| formula | space group | case | method | remark | result |
|---|---|---|---|---|---|
| tetragonal SrZn<sub>2</sub>GeSi | I4mm | neutral Si vacancy (V<sub>Si</sub>), simulation box of 25 atoms | r2SCAN | - | mean outward NN displacement Δr around the defect -0.128 Å; largest displacement of a host atom 0.146 Å |
| cubic HfAuAl | F-43m | - | DD-RSH-CAM | - | computed widest band gap in the vicinity of the Fermi level 0.738 eV; computed HOMO-LUMO gap 0.738 eV |
| rhombohedral RbNa<sub>2</sub>Au<sub>3</sub>Bi<sub>2</sub> | R-3m | substitutional Sr on the Rb site (Sr<sub>Rb</sub>), on 1 of 4 sublattice sites | HSE06 | doubtful: it includes the strain energy of another functional's geometry | substitution energy -0.39 eV |
| tetragonal Ta<sub>3</sub>Mo<sub>5</sub> | I4/mmm | - | EAM (force field) | - | frequency of the lowest Γ-point optical mode (negative values denote imaginary frequencies) 110.6 cm-1 |
| tetragonal MgMn<sub>2</sub>Rh<sub>3</sub> | P4/mmm | - | MACE-MPA-0 (machine-learned potential) | - | E<sub>form</sub> -0.32 eV/atom |
| W3Mo | P4/mmm | neutral Mo-on-W antisite (next to 4 Mo and 4 W), 32-atom cell, W-rich | PBEsol | - | formation energy E<sub>f</sub> 0.04 eV |
| trigonal Rb<sub>2</sub>MgCrH<sub>6</sub> | P-3m1 | - | LDA+SOC | - | magnetization M 0.20 Bohr magnetons per atom |
| K2ZrF6 | C2/c | - | HSE06 | - | computed VBM–CBM gap 8.08 eV |
| CuAgSiSSe2 | P21 | - | r²SCAN0 | - | computed VBM–CBM gap 2.91 eV |
| monoclinic Ca<sub>5</sub>ZnO<sub>6</sub>(010) surface | C2/m | 14.9 Å thick film | vdW-DF3-opt2 | - | CBM depth below vacuum 2.01 eV |
| rhombohedral Cd<sub>4</sub>AlGa<sub>3</sub>Bi<sub>4</sub>Te<sub>4</sub> | R3m | - | PBEsol | - | E<sub>form</sub> -0.15 eV/atom |
| monoclinic BaBOF<sub>3</sub> | P2<sub>1</sub>/c | substitutional S on the F site (S<sub>F</sub>) (site 1 of 3), on 1 of 24 sublattice sites | r2SCAN | doubtful: the cell isn't fully relaxed | substitution energy 6.08 eV |
| orthorhombic NiAu<sub>6</sub>Cu<sub>5</sub> | Immm | - | HSE06 | doubtful: it includes the strain energy of another functional's geometry | E<sub>form</sub> -0.04 eV/atom |
| WAl5 | P-1 | neutral W-on-Al antisite (next to 9 Al and 3 W), 36-atom cell | r2SCAN | - | mean outward NN displacement Δr around the defect -0.011 Å; largest displacement of a host atom 0.065 Å |
| tetragonal Pd<sub>4</sub>Au<sub>5</sub>(100) surface | I4/mmm | 8.5 Å thick film | HISS | doubtful: it includes the strain energy of another functional's geometry | surface energy per unit area 1.44 J/m2 |
| double perovskite strontium iron rhenium oxide | I4/m | - | r2SCAN | doubtful | electronic DOS in a window of about ±0.4 eV centered on the Fermi energy 0.224 states/eV per atom; spin polarisation near the Fermi level -99.62 %; highest spin moment of any atom 3.850 Bohr magnetons |
| tetragonal ZrPd<sub>9</sub>Sb<sub>2</sub> | P4/mmm | neutral Zr antisite on the Sb site (Zr<sub>Sb</sub>), simulation box of 24 atoms | LDA | - | electronic DOS in a window of about ±0.4 eV centered on the Fermi energy 0.394 states/eV per atom |
| HfTiTa2Ge2 | I4mm | (100) surface, 5.7 Å film | r²SCAN+SOC | - | electronic DOS in a window of about ±0.2 eV centered on the Fermi energy 1.106 states/eV per atom |
| orthorhombic RuNi<sub>4</sub>(010) surface | Immm | 7.1 Å thick film | PBEsol | - | surface energy per unit area 2.76 J/m2 |
| monoclinic AgAs<sub>2</sub> | P2<sub>1</sub>/c | - | vdW-DF-cx | doubtful: it includes the strain energy of another functional's geometry | E<sub>form</sub> 0.13 eV/atom |
| tetragonal Ca<sub>2</sub>MoO<sub>5</sub> | I4mm | - | HSE06 | - | energy at which optical absorption first reaches 10 per micrometre 4.884 eV; reflectance R at λ = 589 nm 10.38 %; refractive index at a wavelength of 589 nm 1.951; extinction coefficient at 589 nm 0.000; refractive index at a wavelength of 193 nm 2.852; extinction coefficient at 193 nm 0.930 |
| Pt6Ir4AlCo | Amm2 | - | optB88-vdW | not the ground state; doubtful: it includes the strain energy of another functional's geometry | E<sub>form</sub> -0.09 eV/atom |
| rhombohedral Mg<sub>4</sub>PtSi<sub>2</sub>(11-20) surface | R-3m | 11.0 Å thick film | PBEsol | - | electronic DOS in a window of about ±0.2 eV centered on the Fermi energy 0.452 states/eV per atom |
| tetragonal scheelite bismuth orthovanadate | I4<sub>1</sub>/a | - | PBEsol+U | - | computed VBM–CBM gap 2.36 eV |
| monoclinic MgBe<sub>2</sub>S<sub>3</sub> | Cc | substitutional Se on the S site (Se<sub>S</sub>) (next to 2 Be), on 1 of 18 sublattice sites | HSE06 | - | computed widest band gap in the vicinity of the Fermi level 4.050 eV; computed HOMO-LUMO gap 4.050 eV |
| orthorhombic Cd<sub>4</sub>SSe<sub>3</sub> | Pmn2<sub>1</sub> | substitutional Te on the Se site (Te<sub>Se</sub>) (site 1 of 2), on 1 of 12 sublattice sites | r²SCAN+D3(BJ) | doubtful: it includes the strain energy of another functional's geometry | substitution energy 0.51 eV |
| triclinic InPS<sub>3</sub>Se | P1 | substitutional Tl on the In site (Tl<sub>In</sub>), doped with 25% thallium | TM | - | computed widest band gap in the vicinity of the Fermi level 1.650 eV; computed HOMO-LUMO gap 1.650 eV |
| orthorhombic Zr<sub>3</sub>GeN | Cmcm | substitutional C on the N site (C<sub>N</sub>), on 1 of 6 sublattice sites | TM | doubtful: it includes the strain energy of another functional's geometry | substitution energy 1.86 eV |
| Ruddlesden-Popper Sr<sub>3</sub>Fe<sub>2</sub>O<sub>6</sub> | - | substitutional Cd on the Fe site (Cd<sub>Fe</sub>), on 1 of 8 sublattice sites | r2SCAN | not the ground state | substitution energy 1.31 eV |
| tetragonal HfZrCo<sub>2</sub>Ni<sub>2</sub>Zn<sub>2</sub> | P-4m2 | - | MS-B86bl | doubtful: it includes the strain energy of another functional's geometry | excess enthalpy over a mechanical mixture of F-43m ZrCoNiZn and F-43m HfCoNiZn 0.673 meV per atom |
| monoclinic Ga<sub>2</sub>AlTe<sub>3</sub> | C2/m | - | r²SCAN+D3(BJ) | - | E<sub>form</sub> -0.43 eV/atom |
| ScNbGe | - | (001)-oriented slab, thickness ≈ 7 Å, indices referred to the ordered cell | LDA | - | work function 2.79 eV |